Calculated properties

When AlB2 in P6/mmm (+3% uniaxial strain along [11-20]) is calculated with r²SCAN+rVV10, the density of states within about 0.2 eV of the Fermi level is 0.116 states/eV per atom, the energy relative to the unstrained cell is 13.55 meV/atom and the uniaxial stress, positive in tension is 16.52 GPa.